Compound & System & Method & Remark & Result \\
\hline
Sn in place of Si at the interface of NiSi(100) on Si(111) & 1.3×10¹⁴ per cm² & r2SCAN meta-GGA & the contact is strongly strained; an idealized interface; this method failed its lab check & segregation energy (from the interior of Si) -0.17 eV; segregation energy (from the interior of NiSi) -0.70 eV; partition energy (inside NiSi less inside Si) 0.53 eV \\
germanium replacing silicon at the interface between NiSi2(110) and Si(110) & 1.59 x 10^14 cm^-2 & HSE06 hybrid DFT & an idealized interface; the same calculation in r2SCAN failed its lab check & segregation energy (from the interior of Si) -0.02 eV; segregation energy (from the interior of NiSi2) -0.38 eV; partition energy (inside NiSi2 less inside Si) 0.37 eV; shift of the electron barrier (doped less clean) 0.00 eV \\
Se in place of As at the interface of Al0.25Ga0.75As on GaAs(001) & 1.56×10¹⁴ per cm² & r2SCAN meta-GGA & - & segregation energy (from the interior of GaAs) -0.04 eV; segregation energy (from the interior of Al0.25Ga0.75As) 0.00 eV; partition energy (inside Al0.25Ga0.75As less inside GaAs) -0.04 eV \\
Sb substituting for Si at the TiSi(001)/Si(111) interface & 0.49 x 10^14 cm^-2 & r2SCAN meta-GGA & the contact is strongly strained; an idealized interface; this method failed its lab check & segregation energy (from the interior of Si) -0.95 eV; segregation energy (from the interior of TiSi) -1.12 eV \\
Ge segregated at the SiO2/Si(110) interface on the Si site, abrupt interface model & 1.59 x 10^14 cm^-2 & HSE06 hybrid DFT & an idealized interface; this method failed its lab check & segregation energy (from the interior of Si) -0.05 eV; potential step from the dopant (rise of SiO2's bands against Si's) -0.02 eV \\
S in place of Si at the interface of C49-TiSi2(010) on Si(001) & 0.84×10¹⁴ per cm² & r2SCAN meta-GGA & a nearly equal site gives another shift; the contact is strongly strained; the reference site may not be converged; an idealized interface; this method failed its lab check & segregation energy (from the interior of Si) -3.43 eV; segregation energy (from the interior of C49-TiSi2) -2.44 eV \\
Se substituting for Si at the WSi2(110)/Si(111) interface & 1.95 x 10^14 cm^-2 & HSE06 hybrid DFT & the contact is strongly strained; a lone dopant may differ; an idealized interface; the same calculation in r2SCAN failed its lab check & segregation energy (from the interior of Si) -1.98 eV; segregation energy (from the interior of WSi2) -3.31 eV; partition energy (inside WSi2 less inside Si) 1.34 eV \\
B in place of Si at the interface of TiSi(101) on Si(001) & 1.69×10¹⁴ per cm² & HSE06 hybrid DFT & a lone dopant may differ; an idealized interface; the same calculation in r2SCAN failed its lab check & segregation energy (from the interior of Si) -0.85 eV; segregation energy (from the interior of TiSi) -0.42 eV; partition energy (inside TiSi less inside Si) -0.43 eV; shift of the electron barrier (doped less clean) 0.02 eV \\
As segregated at the SiO2/Si(110) interface on the Si site, abrupt interface model & 1.59 x 10^14 cm^-2 & HSE06 hybrid DFT & a nearly equal site gives another shift; an idealized interface; this method failed its lab check & segregation energy (from the interior of Si) 0.03 eV \\
C54-TiSi2(111)/Si(001) interface with As substituted for Si & 0.56 x 10^14 cm^-2 & r2SCAN meta-GGA & an idealized interface; this method failed its lab check & segregation energy (from the interior of Si) -0.80 eV; segregation energy (from the interior of C54-TiSi2) -0.34 eV; shift of the electron barrier (doped less clean) 0.01 eV \\
Zn_Ga or Zn_In at the In0.25Ga0.75As/GaAs(001) interface & 0.78 x 10^14 cm^-2 & r2SCAN meta-GGA & - & segregation energy (from the interior of GaAs) -0.10 eV; segregation energy (from the interior of In0.25Ga0.75As) 0.04 eV \\
O_i at the NiSi2(111)/Si(111) interface, type B & 1.95 x 10^14 cm^-2 & HSE06 hybrid DFT & an idealized interface; the same calculation in r2SCAN failed its lab check & segregation energy (from the interior of Si) 0.10 eV; segregation energy (from the interior of NiSi2) -1.37 eV; partition energy (inside NiSi2 less inside Si) 1.47 eV; shift of the electron barrier (doped less clean) -0.03 eV \\